First-principles data

low-density amorphous structure of InGaZnO₄ at 5.24 grams per cubic centimetre, O atom (bonded to 2 In, 1 Ga and 1 Zn; 3.42 Å from the defect) at interstitial H (charge -1; as a hydroxyl; nearest metals Zn at 2.4 Å, In at 2.6 Å, In at 3.0 Å, Ga at 3.2 Å and Ga at 3.2 Å)
functional: r2SCAN
remark: not checked against measurements; a learned potential made the glass; metals trap two of the electrons, and in HSE06 such forms are almost never as stable as charge +1; includes a lasting rearrangement of the glass; without the cell's charged background, about 0.2 eV higher per unit of positive charge; with the core hole its sign may differ
O 1s BE shift (initial state only) vs. mean O BE of the defect-free film: 0.35 eV
defect-induced initial-state shift in the O 1s binding energy of the same atom: -0.17 eV